First-principles data

PdNiO$_2$ (R$\bar{3}$m, No. 166), +1% isotropic strain within the (0001) plane
functional: MACE-MPA-0 (machine-learned potential)
remark: without LO-TO splitting
highest phonon wavenumber at q = 0 (without LO–TO splitting): 529 cm^-1

NaCaLaCl$_6$ (P3, No. 143)
functional: HISS
remark: without LO-TO splitting
highest phonon wavenumber at q = 0 (without LO–TO splitting): 243 cm^-1